{"formula": "copper(II) tetracyanoborate (CuB2C8N8)", "case": "Vac_C[0] center (site 1 of 3) in a sheet, 19-atom host supercell", "xc": "DFT-r2SCAN", "remark": "doubtful", "E_vac − E_VBM [eV]": 7.93}
{"formula": "Ag2Mg5Ca", "sg": "No. 71", "xc": "DFT-PBEsol", "mean atomic volume [Å³/atom]": 22.6}
{"formula": "Fe2Ir2Mn2AlGa", "sg": "P-4m2", "xc": "OFR2", "mean atomic volume [Å³/atom]": 13.0}
{"formula": "Nb3Au2", "sg": "I4/mmm", "xc": "DFT-PBEsol", "formation energy [eV atom⁻¹]": -0.19}
{"formula": "SrSbS2I", "sg": "No. 11", "xc": "SevenNet-0 (machine-learned potential)", "remark": "without LO-TO splitting", "highest phonon wavenumber at q = 0 (without LO–TO splitting) [1/cm]": 317}
{"formula": "PtRh8", "case": "(110) surface slab, thickness ≈ 11 Å, indexed as {100} in the underlying cubic cell, Co substituted for the outermost Rh", "xc": "DFT-r2SCAN", "workfunction [eV]": 4.23}
{"formula": "Rb2RuI6", "sg": "Fm-3m", "xc": "r2SCAN+rVV10", "max. atomic spin moment m_s [Bohr magnetons]": 1.467}
{"formula": "Ni2Zr2Sb(101)", "sg": "No. 127", "case": "slab thickness = 9.6 Å", "xc": "DFT-PBEsol", "calculated band gap [eV]": 0.00}
{"formula": "L12 FePd3", "sg": "Pm-3m", "xc": "DFT-r2SCAN", "N(E) within ~0.2 eV of E_F [states/eV per atom]": 0.545, "spin polarisation of the electronic states near the Fermi level [%]": -49.16, "max. atomic spin moment m_s [Bohr magnetons]": 3.579, "measured": "ordered moment 3.1 μB (ordered, for Fe)"}
{"formula": "Cu2TeBr6", "sg": "No. 148", "case": "Vac_Br[0] center, 36-atom host supercell", "xc": "DFT (LDA)", "total spin magnetic moment of the cell [Bohr magnetons]": 1, "max. atomic spin moment m_s [Bohr magnetons]": 0.501}
{"formula": "Cu2Ag2Co", "sg": "No. 139", "xc": "PBEsol+DMFT", "largest paramagnetic-state d-shell local moment at long times [Bohr magnetons]": 1.494, "maximum short-time (τ = 0) d-shell moment [Bohr magnetons]": 1.791, "quasiparticle mass enhancement factor m*/m_b": 5.542}
{"formula": "Co2NpSi2", "sg": "No. 139", "case": "Al_Si center, 1 out of 10", "xc": "MACE-MPA-0 (machine-learned potential)", "remark": "not the ground state", "substitution energy E_sub [eV]": 0.95}
{"formula": "Ca2AlGeAs", "sg": "P-1", "case": "Pb substituting for As, 1 in 6", "xc": "DFT-PBEsol", "remark": "doubtful: the moment doesn't fit the electron count, so bands are partly filled on this k-mesh", "total spin magnetic moment of the cell [Bohr magnetons]": 0.817, "max. atomic spin moment m_s [Bohr magnetons]": 0.143}
{"formula": "Zn3BeSe4(100)", "sg": "No. 121", "case": "slab thickness = 5.5 Å", "xc": "DFT-PBEsol", "EA [eV]": 4.91}
{"formula": "H4AlInCl10", "sg": "P1", "xc": "MACE-MPA-0+D3(BJ) (machine-learned potential)", "mean atomic volume [Å³/atom]": 25.2}
{"formula": "V2WNb3C6", "sg": "No. 6", "case": "Va_V[0] center (site 1 of 2), 24-atom host supercell", "xc": "DFT-HSE06", "N(E) within ~0.4 eV of E_F [states/eV per atom]": 0.289}
{"formula": "Hf5TiN6", "sg": "R32", "xc": "rev-vdW-DF2", "N(E) within ~0.4 eV of E_F [states/eV per atom]": 0.278}
{"formula": "As14Au2Te19", "sg": "P1", "case": "far pair", "xc": "r2SCAN+rVV10", "remark": "doubtful: the cells may differ in a second way, such as a distortion that only some of them made, so their differences needn't come from the stated change", "pair interaction energy (negative = attractive) [eV]": -0.401}
{"formula": "Cu3Ni", "sg": "No. 123", "case": "Li_Cu center (next to 8 Cu and 4 Ni), 1 out of 24", "xc": "DFT-PBEsol", "N(E) within ~0.4 eV of E_F [states/eV per atom]": 0.750}
{"formula": "Sn3Au3K(100)", "sg": "No. 59", "case": "slab thickness = 4.7 Å", "xc": "DFT-r2SCAN", "specific surface energy [J/m2]": 0.41}
{"formula": "ordered CuIn0.5Ga0.5O2", "sg": "No. 44", "xc": "DFT-r2SCAN", "calculated largest energy gap near the Fermi level [eV]": 0.851, "calculated E_gap (HOMO-LUMO) [eV]": 0.851}
{"formula": "CuPdLaCa", "sg": "No. 216", "case": "Ba_La center, 1 out of 8", "xc": "HISS", "N(E) within ~0.4 eV of E_F [states/eV per atom]": 0.532}
{"formula": "Ta2BaAs2O11", "sg": "No. 166", "xc": "MACE-MPA-0+D3(BJ) (machine-learned potential)", "Hill-averaged shear modulus G_H [GPa]": 43.73, "E_VRH [GPa]": 110.5, "elastic tensor component C11 [GPa]": 174.4, "elastic tensor component C12 [GPa]": 75.98, "elastic tensor component C13 [GPa]": 40.94, "elastic tensor component C33 [GPa]": 90.48}
{"formula": "Co3Mo4", "sg": "No. 191", "xc": "DFT-HSE06", "N(E) within ~0.4 eV of E_F [states/eV per atom]": 0.620}